DFT results

crystal	system	functional	remark	result
loss of one H atom from adsorbed SiH2I to the surface, forming SiHI* and H*, on Si-terminated WSi2(112) in the tetragonal phase	-	harmonic transition-state theory on r²SCAN+rVV10//rev-vdW-DF2	the same calculation in rev-vdW-DF2 missed its lab check on barriers	log10 of the forward rate constant in s⁻¹ (200 °C) 6.9; log10 of the forward rate constant in s⁻¹ (300 °C) 7.8; log10 of the forward rate constant in s⁻¹ (400 °C) 8.4; log10 of the backward rate constant in s⁻¹ (300 °C, per site at unit coverages) 3.1
cleavage of hydrogen from surface-bound SiHI2, with SiI2 and H both staying adsorbed, on NbSi2(10-12) terminated by silicon	-	harmonic transition-state theory on optB88-vdW//rev-vdW-DF2	the same calculation in rev-vdW-DF2 missed its lab check on barriers	log10 of the forward rate constant in s⁻¹ (200 °C) 10.4; log10 of the forward rate constant in s⁻¹ (300 °C) 10.8; log10 of the forward rate constant in s⁻¹ (400 °C) 11.1
reaction Ru(dmpd)2* + H* → Ru(dmpd)* + Hdmpd* on Ru(10-15)	Hdmpd: 2,4-dimethyl-1,3-pentadiene, dmpd: 2,4-dimethylpentadienyl	harmonic transition-state theory on optB88-vdW//rev-vdW-DF2	the same calculation in rev-vdW-DF2 missed its lab check on barriers; only an estimate, as no saddle converged	log10 of the forward rate constant in s⁻¹ (200 °C, per site at unit coverages) -2.2; log10 of the forward rate constant in s⁻¹ (300 °C, per site at unit coverages) 0.5; log10 of the forward rate constant in s⁻¹ (400 °C, per site at unit coverages) 2.5; log10 of the backward rate constant in s⁻¹ (300 °C, per site at unit coverages) -14.9
surface reaction CH2CHCH2_ads → CH2CHCH_ads + H_ads on RhAl(110), Al/Rh termination	-	harmonic transition-state theory on rev-vdW-DF2	this method missed its lab check on barriers	log10 of the forward rate constant in s⁻¹ (200 °C) 3.1; log10 of the forward rate constant in s⁻¹ (300 °C) 4.8; log10 of the forward rate constant in s⁻¹ (400 °C) 6.0; log10 of the backward rate constant in s⁻¹ (300 °C, per site at unit coverages) 8.3
reaction MoO2Cl2* + Si* → MoO2Cl* + SiCl* on Si-terminated tetragonal MoSi2(112) precovered with 16.9 Si per nm²	1.24 nm² of surface per periodic cell	harmonic transition-state theory on RPBE//rev-vdW-DF2	the surface itself rearranges; the layer rearranges into a lower form than its reference; the layer has a lower arrangement that the search missed; the barrier may be too low, as DFT didn't follow the whole path; DFT didn't follow the whole path; may be too fast, as any rise to the separated fragments isn't counted	log10 of the forward rate constant in s⁻¹ (200 °C, per site at unit coverages) 3.7; log10 of the forward rate constant in s⁻¹ (300 °C, per site at unit coverages) 5.1; log10 of the forward rate constant in s⁻¹ (400 °C, per site at unit coverages) 6.1
formation of Ti(CH3CH(CH2)CH3)(CH3)Cl2* and Al(CH3CH(CH2)CH3)2Cl* from Ti(CH3)Cl2* and Al(CH3CH(CH2)CH3)3Cl* on the Al-terminated (110) facet of Al3Ti	-	harmonic transition-state theory on r²SCAN+rVV10//rev-vdW-DF2	the same calculation in rev-vdW-DF2 missed its lab check on barriers; may include the slab's own magnetism	log10 of the forward rate constant in s⁻¹ (200 °C, per site at unit coverages) -0.3; log10 of the forward rate constant in s⁻¹ (300 °C, per site at unit coverages) 1.8; log10 of the forward rate constant in s⁻¹ (400 °C, per site at unit coverages) 3.2
the reaction RhCl3* + BH2* → RhCl2* + BH2Cl* on Rh(111)	-	harmonic transition-state theory on rev-vdW-DF2	this method missed its lab check on barriers	log10 of the forward rate constant in s⁻¹ (200 °C, per site at unit coverages) 7.1; log10 of the forward rate constant in s⁻¹ (300 °C, per site at unit coverages) 7.9; log10 of the forward rate constant in s⁻¹ (400 °C, per site at unit coverages) 8.5; log10 of the backward rate constant in s⁻¹ (300 °C, per site at unit coverages) 9.1
BF2(ads) → BF(ads) + F(ads) on the Ir(211) surface	-	harmonic transition-state theory on rev-vdW-DF2	this method missed its lab check on barriers	log10 of the forward rate constant in s⁻¹ (200 °C) 3.2; log10 of the forward rate constant in s⁻¹ (300 °C) 4.8; log10 of the forward rate constant in s⁻¹ (400 °C) 5.8; log10 of the backward rate constant in s⁻¹ (300 °C, per site at unit coverages) 5.7
cleavage of hydrogen from surface-bound CH3CC, with CH2CC and H both staying adsorbed, on CoSi2(111) terminated by silicon	-	harmonic transition-state theory on optB88-vdW//rev-vdW-DF2	the same calculation in rev-vdW-DF2 missed its lab check on barriers	log10 of the forward rate constant in s⁻¹ (200 °C) -2.0; log10 of the forward rate constant in s⁻¹ (300 °C) 0.6; log10 of the forward rate constant in s⁻¹ (400 °C) 2.4; log10 of the backward rate constant in s⁻¹ (300 °C, per site at unit coverages) 4.1
SiCl3CH3(ads) → SiCl2CH3(ads) + Cl(ads) on the W(110) surface	-	harmonic transition-state theory on optB88-vdW//rev-vdW-DF2	the same calculation in rev-vdW-DF2 missed its lab check on barriers	log10 of the forward rate constant in s⁻¹ (200 °C) 9.8; log10 of the forward rate constant in s⁻¹ (300 °C) 10.3; log10 of the forward rate constant in s⁻¹ (400 °C) 10.6; log10 of the backward rate constant in s⁻¹ (300 °C, per site at unit coverages) -9.4; log10 of the reaction probability per collision from the gas (300 °C) -0.5
reaction between surface-bound Ta(NH)I5 and one hydrogen adatom to give Ta(NH)I4 and HI, both adsorbed, on the N-terminated (10-11) face of epsilon-phase TaN	-	harmonic transition-state theory on rev-vdW-DF2	this method missed its lab check on barriers; a pose with a barely broken bond is lower; the barrier may be far too high, as the path may not begin at the reactant's lowest pose; probably too high; only an estimate, as no saddle converged	log10 of the forward rate constant in s⁻¹ (200 °C, per site at unit coverages) -8.1; log10 of the forward rate constant in s⁻¹ (300 °C, per site at unit coverages) -4.0; log10 of the forward rate constant in s⁻¹ (400 °C, per site at unit coverages) -1.1
SiClF2_ad → SiClF_ad + F_ad on TiSi2(021) (C49 phase, Si termination, axes b > c > a)	-	harmonic transition-state theory on optB88-vdW//rev-vdW-DF2	the same calculation in rev-vdW-DF2 missed its lab check on barriers	log10 of the forward rate constant in s⁻¹ (200 °C) 5.4; log10 of the forward rate constant in s⁻¹ (300 °C) 6.7; log10 of the forward rate constant in s⁻¹ (400 °C) 7.5; log10 of the backward rate constant in s⁻¹ (300 °C, per site at unit coverages) 7.6